DFT results

compound  space group  system  method  remark  result
gaseous WO(NMe2)2  -  name: bis(dimethylamido)oxotungsten  ωB97X-D3(BJ)  -  Hirshfeld charge on W 0.37 e; Hirshfeld charge on O -0.36 e; charge per NMe2 ligand (Hirshfeld) -0.01 e
Pca2₁ Hf0.5Zr0.5O2 with an uncompensated oxygen-vacancy concentration of 3.12% of the O sublattice  -  0 GPa, one Hf16Zr16O62 quasirandom supercell, lowest of the unconstrained ferroelectric switching paths found, 32 formula units  LDA  not checked against measurements; a path that begins at a vacancy wasn't tried  transition-state energy for polarization switching, relative to the initial polar state 49.8 meV per formula unit
aqueous cleavage of the Si-Si bond of SiF-Si under the dimer of a nine-atom cage cut from Si(100) and capped with H (a cluster model of silicon) by HF  -  3 added explicit waters, c(etchant) = 1 mol/L, along the associative path  ωB97M-V/SMD//B3LYP-D4  this method missed its lab check  electronic complexation energy (reactant complex minus separated reactants) -21.3 kJ mol⁻¹; Eel(TS1) − Eel(separated reactants) for Si–F bond formation with H transfer -2.7 kJ mol⁻¹; electronic energy ΔE of the addition intermediate referenced to the free reactants -9.7 kJ mol⁻¹; electronic energy of the second transition state relative to the separated reactants (Si-Si breaks and H transfer) 32.6 kJ/mol; ΔE_elec of the product complex vs. separated reactants -121.1 kJ mol⁻¹
MgF2(110) surface  -  ligand transfer F* + BCl3 → Cl* + BFCl2, which hands Cl to a top Mg atom (originally bonded to 5 F), surface unit cell of 1.58 nm²  rev-vdW-DF2//r2SCAN+rVV10  not checked against measurements  adsorption energy of the reactant in the initial state, negative when bound -0.60 eV
HfO2:(La,Ta) in the polar Pca2₁ phase, on 3.12% and 3.12% of cation sites respectively  -  stress-free, one Hf30LaTaO64 SQS, monodomain, 1 = long axis, 3 = polarization direction with fluorite as the nonpolar reference  PBEsol  not checked against measurements  piezoelectric coefficient d33 -2.3 pm/V; piezoelectric coefficient d31 -3.3 pm/V; piezoelectric coefficient d32 -1.6 pm/V; piezoelectric coefficient d15 -2.7 pm/V; piezoelectric coefficient d24 8.0 pm/V; piezoelectric strain coefficient d33,f of a laterally clamped film, along c -3.84 pm/V
diamond cubic Si  -  complex of a substitutional Se impurity and a substitutional Ge impurity, charge +2, atom: Se with 3 Si at 2.49 Å and 1 Ge at 2.62 Å, part of the defect  r2SCAN ΔSCF  such values missed their lab check, which had only other elements; one k-point can split like atoms by about 0.3 eV  Se 3d initial-state CLS vs. Se_Si (q = 0) 1.13 eV
a-TiO2 with an OH site density of 4.1 sites/nm²  -  reaction C5H13O3Si* + H2 → C5H14O3Si + H* at a full inhibitor layer of trimethoxy(propyl)silane (bound by Si(nPr)(OMe)3 + H* → SiC5H13O2* + CH4O; 2.0 per nm²), 10 Pa gas pressure, 1.46 nm² cell  transition-state theory on optB88-vdW//r2SCAN+rVV10  r2SCAN+rVV10 missed its lab check on layers' densities and losses; one patch of a glass that a learned potential made; the loss may only thin the layer; with estimated vibrations  log10(r_net / s⁻¹) per site at 150 °C, competing reactions neglected -23.9; log10(r_net / s⁻¹) per site at 250 °C, competing reactions neglected -17.5; log10(r_net / s⁻¹) per site at 350 °C, competing reactions neglected -13.6; log10(r_net / s⁻¹) per site at 450 °C, competing reactions neglected -11.3
amorphous InGaZnO_x (In/Ga/Zn molar ratio 1/3/2)  -  In atom (with a share of the trapped electrons; neighbours O at 2.21, 2.28 and 2.37 Å; nearest metal Zn at 3.04 Å; 4.13 Å from the defect) at interstitial H (charge -1; as a hydroxyl; nearest metals Ga at 2.4 Å, Zn at 2.6 Å, In at 3.0 Å, Ga at 3.1 Å and Zn at 3.3 Å)  HSE06 on r2SCAN geometries  such values missed their lab check, which had only other elements; a learned potential made the glass; metals trap two of the electrons, and in HSE06 such forms are almost never as stable as charge +1; includes a lasting rearrangement of the glass  ¹¹⁵In NQCC (C_Q) -314 MHz; quadrupolar asymmetry 0.63
Al2O3 in non-crystalline form  -  one He atom, TS for passage through one cell's bottleneck, a ring of 5 Al and 5 O, centre 1.58 Å from the closest atom of the undisturbed matrix, closest approach of He to Al 1.74 Å  r2SCAN+rVV10  a learned potential made the glass; bonds of the glass change  q_Bader(He) -0.06 e; max. glass-atom displacement 0.67 Å; glass-network distortion energy ΔE_dist 0.50 eV; residual deformation energy of the host after guest removal 0.18 eV
gas-phase reaction CoCp(CO)(OH2) → CoCp(OH2) + CO  -  -  CCSD(T)//PBE0-D3(BJ)  a ground state's spin is unsure; a large T1 diagnostic  BDE at 298 K 137.7 kJ mol⁻¹
cubic Rh  Fm-3m, No. 225  (111) cleavage with Al replacing Rh atoms at the fracture plane, 1 Al per 4 primitive in-plane unit cells (planar density 4.0 × 10¹⁴ cm⁻²), electrically neutral cell, cleaved between layers initially 2.19 Å apart, Al on the relaxed fracture surface  r²SCAN  -  E_vac − EF (of the face with Al) 5.0 eV
a CuInP2S6-type monolayer of CuInP2S6  -  at +4% biaxial strain, uniform polarization reversal at fixed lattice  r²SCAN  not checked against measurements  switching barrier 274.17 meV per 10-atom cell
cubic Al  Fm-3m, No. 225  (111) cleavage with Sb replacing Al atoms at the fracture plane, 1 Sb per 4 primitive in-plane unit cells (planar density 3.63 × 10¹⁴ cm⁻²), electrically neutral cell, fracture plane between layers initially 2.30 Å apart  r2SCAN+rVV10 on r2SCAN geometries  the same calculation in r2SCAN missed its lab check  change in relaxed work of separation per Sb atom (bulk-to-surface segregation energy, negative if embrittling) -1.44 eV; change in relaxed work of separation ΔW_sep/W_sep,0 relative to the pure crystal -37.9 %
wurtzite-structure AlN containing 16.7 at.% magnesium and 16.7 at.% silicon relative to total cations  -  (0001) growth plane, -2% biaxial strain, disorder represented by a single quasi-random Al32Mg8Si8N48 supercell  r2SCAN+rVV10  -  effective number of nearest neighbors of Al 3.9; mean bond length at Al sites 1.866 Å; effective number of nearest neighbors of Mg 3.9; mean bond length at Mg sites 2.004 Å; effective number of nearest neighbors of Si 3.9; mean bond length at Si sites 1.756 Å
gas-phase reaction RuCl2(CO)3 → RuCl(CO)3 + Cl  -  -  optB88-vdW//PBE0-D3(BJ)  not checked against measurements  heat of reaction, ΔH, at 298 K 317.8 kJ mol⁻¹
neutral As atom interacting with a neutral Y atom in vacuum  -  lowest-lying state found, taken as positive with the positive pole at Y  scalar-relativistic r2SCAN  -  dipole at 2.2 Å internuclear separation 6.36 D